DFT results

Within RPBE on rescaled r²SCAN geometries, the bound F–vacancy pair, with the vacancy on the V site, in cubic vanadium(IV) carbide (Fm-3m, no. 225) (F adjacent to 5 V and 10 C, with off-site displacement of host C) (remark: not checked against measurements; run without spin, though r2SCAN would give the crystal moments; the lone vacancy reconstructs, with host C displaced off the lattice sites) is found to have a binding energy of interstitial fluorine to the vacancy excluding ZPE (positive for attraction) of 2.97 eV and an E_b(F–vacancy) for interstitial F (positive = bound, incl. r²SCAN ZPE) of 2.97 eV.